Compound; Symmetry; Case; Theory; DOS near EF (about ±0.4 eV) [states/eV per atom]
La2Zn4Al3Si; C222; Mg_Zn defect (site 2 of 3), 1 in 12; r2SCAN; 0.272
Zr6PtPd; Pm-3; neutral Zr-on-Pt antisite, 32-atom cell; HISS; 0.876
MoSi2-type Ti2Pd; -; Mo_Ti defect, 1 in 18; HSE06; 0.507
C14 TiCr2; P6_3/mmc; Pt_Cr defect (6-fold site), 1 in 24; HSE12s; 0.482
MgPt2Ga; I4/mmm; Li_Mg defect, 1 in 8; HSEsol; 0.175
CaYPd6; P-6m2; -; PBEsol; 0.782
NaBa3Nb2O9; P-3m1; F substituting for O (next to 2 Nb), 1 in 18; SG4; 0.443
Sc2ZnAl3; P6_3/mmc; -; r2SCAN+rVV10; 0.641
Sc5NO5; C2/m; neutral Sc vacancy (site 1 of 3), 33-atom cell; r2SCAN; 0.202
Ag14GaGe; Amm2; -; HISS; 0.237
Sr2PdNi3As4; P-4m2; Sb_As defect (site 3 of 3), 5% Sb; HSE06; 0.398
Sr2Au4AgGa3; C222; neutral Ag_Au defect (site 1 of 3), 30-atom cell; r2SCAN+SOC; 0.401